First-principles data

Re4WC3 (P-6m2) by GGA-PBEsol -> heat of formation -0.13 eV/atom